DFT results

Task: estimate the r²SCAN result for Hf₂Al (I4/mcm).
Answer: lowest zone-center optical phonon frequency (negative if imaginary) 80.52 cm^-1

Task: estimate the WC result for Pt₃Ga (Pm3̄m) (cell parameters taken from Pt₃Pb).
Answer: lowest zone-center optical phonon frequency (negative if imaginary) 22.42 cm^-1

Task: estimate the r²SCAN result for SrMg₂Bi₂ (I4/mmm) ((001)-plane biaxial strain: +2%, cell clamped out of plane).
Answer: lowest zone-center optical phonon frequency (negative if imaginary) 34.72 cm^-1

Task: estimate the r²SCAN result for ZnTiO3 (Cmc21) (-1.5% uniaxial strain along [010]).
Answer: lowest zone-center optical phonon frequency (negative if imaginary) 58.66 cm^-1, direction-averaged optical dielectric constant 5.491 and long-wavelength index of refraction (isotropic average) 2.343

Task: estimate the r²SCAN result for Rb₂ThPbSeS₃ (Pm).
Answer: lowest zone-center optical phonon frequency (negative if imaginary) 38.21 cm^-1, direction-averaged optical dielectric constant 5.106 and long-wavelength index of refraction (isotropic average) 2.260

Task: estimate the r²SCAN result for YAuGe (P63mc).
Answer: lowest zone-center optical phonon frequency (negative if imaginary) 67.22 cm^-1

Q: What does GGA-PBEsol give for Nb₃Ni (Pm3̄n)?
A: The lowest zone-center optical phonon frequency (negative if imaginary) is 118.2 cm^-1.

Q: What does GGA-PBEsol give for BeZn₄S₅ (I4̄m2) ((001) biaxial strain, ε = +2.4%)?
A: The lowest zone-center optical phonon frequency (negative if imaginary) is 72.69 cm^-1, the direction-averaged optical dielectric constant is 5.959, the long-wavelength index of refraction (isotropic average) is 2.441 and the extraordinary minus ordinary refractive index is -0.031.

Q: What does r²SCAN give for ordered In₀.₅Ga₀.₅P (Cmmm)?
A: The lowest zone-center optical phonon frequency (negative if imaginary) is 25.68 cm^-1, the direction-averaged optical dielectric constant is 8.972 and the long-wavelength index of refraction (isotropic average) is 2.995.

Q: What does r²SCAN+rVV10 give for PdSeO3 (P21/m) (-2.4% biaxial strain in the (001) plane, other dimensions held)?
A: The lowest zone-center optical phonon frequency (negative if imaginary) is 101.8 cm^-1.

Q: What does PET-OMat-S+D3(BJ) (machine-learned potential) give for WAlO₄ (C2/m) ((010) biaxial strain, ε = +1%) (remark: doubtful)?
A: The lowest zone-center optical phonon frequency (negative if imaginary) is 152.8 cm^-1.

Task: estimate the GGA-PBEsol result for B₅N₄As (I4̄).
Answer: lowest zone-center optical phonon frequency (negative if imaginary) 373.5 cm^-1, direction-averaged optical dielectric constant 6.098, mean coefficient of linear thermal expansion at T = 300 K 2.835 ppm/°C, α_⊥c(300 K) 2.876 ppm/°C, linear thermal expansivity along c at 300 K 2.755 ppm/°C and heat-capacity-weighted average of the mode Grüneisen parameters at 300 K 0.965

Task: estimate the GGA-PBEsol result for LaNiSi₂ (R3̄m).
Answer: lowest zone-center optical phonon frequency (negative if imaginary) 143.1 cm^-1, ab-plane electron-phonon resistivity at 300 K 15.81 micro-ohm cm, c-axis electron-phonon resistivity at 300 K 24.60 micro-ohm cm, electron-phonon interaction constant lambda 0.277 and mean free path l_e of conduction electrons at 300 K 9.007 nm

Task: estimate the PET-MAD-S 1.6 (machine-learned potential) result for ordered ZnS₀.₇₅Se₀.₂₅ (I4/mmm).
Answer: lowest zone-center optical phonon frequency (negative if imaginary) 33.23 cm^-1

Q: What does rVV10 give for K₃Ga₃SeS₂Te₃ (P1)?
A: The lowest zone-center optical phonon frequency (negative if imaginary) is 57.95 cm^-1.

Q: What does HSE give for IrNiCu (I4mm) (at 7.5 GPa)?
A: The lowest zone-center optical phonon frequency (negative if imaginary) is 141.9 cm^-1.

Task: estimate the r²SCAN result for SrCaMn₄Ge₄ (Cmmm).
Answer: lowest zone-center optical phonon frequency (negative if imaginary) 74.60 cm^-1

Task: estimate the GGA-PBEsol result for Na₃Ag₃Sb₂ (R3̄m) (uniaxially strained by +1% along [0001]).
Answer: lowest zone-center optical phonon frequency (negative if imaginary) 42.47 cm^-1

Task: estimate the GAM result for LaNiGa₅ (P4/mmm).
Answer: lowest zone-center optical phonon frequency (negative if imaginary) 90.92 cm^-1

Task: estimate the BEEF-vdW result for AuGaSe2 (P-4m2) (on the lattice of AgGaSe2).
Answer: lowest zone-center optical phonon frequency (negative if imaginary) -38.06 cm^-1

Q: What does r²SCAN+D3(BJ) give for ordered Mg₀.₅Hg₀.₅Se (R3̄m)?
A: The lowest zone-center optical phonon frequency (negative if imaginary) is 58.79 cm^-1, the direction-averaged optical dielectric constant is 6.288 and the long-wavelength index of refraction (isotropic average) is 2.507.

Task: estimate the PET-MAD-S 1.6 (machine-learned potential) result for HfTaGaC (P-3m1) (+0.5% biaxial strain in the (11-20) plane).
Answer: lowest zone-center optical phonon frequency (negative if imaginary) 58.17 cm^-1

Task: estimate the PET-MAD-S 1.6 (machine-learned potential) result for La₂Y₂PSbBi₂ (P2/m) ((100) biaxial strain, ε = +1.2%).
Answer: lowest zone-center optical phonon frequency (negative if imaginary) 52.61 cm^-1

Q: What does r²SCAN give for Hf₂RuN₃ (Immm)?
A: The lowest zone-center optical phonon frequency (negative if imaginary) is -74.36 cm^-1.

Q: What does HSE give for NaLaHf₂O₆ (R3)?
A: The lowest zone-center optical phonon frequency (negative if imaginary) is 90.26 cm^-1.

Task: estimate the Stillinger-Weber (force field) result for Hg₆SSe₄Te (P3m1).
Answer: lowest zone-center optical phonon frequency (negative if imaginary) 21.49 cm^-1

Q: What does HSE give for hcp Ru (P63/mmc) (+3% uniaxial strain along [11-20])?
A: The lowest zone-center optical phonon frequency (negative if imaginary) is 212.5 cm^-1.

Task: estimate the rVV10 result for GaSeI (C2/m) (cell parameters taken from AlSeI).
Answer: lowest zone-center optical phonon frequency (negative if imaginary) 29.47 cm^-1

Q: What does SG4 give for NbPt (Pmma) (uniaxially strained by +1.6% along [001])?
A: The lowest zone-center optical phonon frequency (negative if imaginary) is 94.57 cm^-1.

Q: What does r²SCAN+D3(BJ) give for CSbO₃ (R3̄m)?
A: The lowest zone-center optical phonon frequency (negative if imaginary) is -158.9 cm^-1.

Q: What does GGA-PBEsol give for ordered Ge₀.₆Si₀.₄ (R3̄m) ((0001) biaxial strain, ε = +3%)?
A: The lowest zone-center optical phonon frequency (negative if imaginary) is 50.95 cm^-1.

Q: What does PET-OMat-S (machine-learned potential) give for RhCuGa2 (I-4m2)?
A: The lowest zone-center optical phonon frequency (negative if imaginary) is 76.47 cm^-1.